Computed values

formula, symmetry, case, method, remark, result
AsSeI, P-1, on the lattice of AsSI, DFT (LDA), -, hole mass (harmonic mean over directions) 0.588 m_e
SnIn2GeP4, Fmm2, -1.5% biaxial strain in the (001) plane, hybrid DFT (HSE06), -, theoretical band gap 0.00 eV
KGeBiI6, P312, -, DFT (r2SCAN), -, formation energy -0.86 eV per atom
orthorhombic NbMo5, "Cmmm, orthorhombic", -, DFT-PBEsol, -, elastic Debye temperature 447.8 K
Au3AsO6, Cmmm, -, DFT (r2SCAN), -, volume 12.9 Å³ per atom
rhombohedral CaSe, "R-3m, rhombohedral", -, HSE06+D3, -, volume 38.5 Å³ per atom
Ba2TcSe4, I4/mmm, -, DFT-PBEsol, -, density of states within about 0.2 eV of the Fermi level 0.643 states/eV per atom
rhombohedral RuYF6, "R-3m, rhombohedral", -, WC, -, density of states within about 0.2 eV of the Fermi level 0.816 states/eV per atom; spin polarisation near the Fermi level -99.95 %; largest spin moment on one atom 0.817 μB
monoclinic CrGaSe3, "P2_1/m, monoclinic", alternating spin-up and spin-down (010) planes, DFT (LDA), -, largest spin moment on one atom 3.108 μB
tetragonal Cd2SnS2Te, "I4/mmm, tetragonal", -, rMS-RPBEl, -, volume 25.0 Å³ per atom
CdHfO3, R-3, -, DFT-PBEsol, -, volume 13.0 Å³ per atom
rhombohedral MoAg, "R-3m, rhombohedral", -, WC, -, theoretical band gap 0.00 eV
tetragonal TiMnFe2Ir2Al2, "I-4, tetragonal", -, DFT (r2SCAN), doubtful, theoretical band gap 0.00 eV
tetragonal ordered Mg0.5Zn0.5Se, "P4/mmm, tetragonal", -, SevenNet-0 (machine-learned potential), -, bulk modulus 67 GPa
monoclinic GaB3N2P2, "Pm, monoclinic", -, PET-MAD-S 1.6 (machine-learned potential), -, formation energy -0.30 eV per atom
rhombohedral RbPbI3, "R-3c, rhombohedral", -, DFT-PBEsol, -, theoretical smallest direct gap 1.708 eV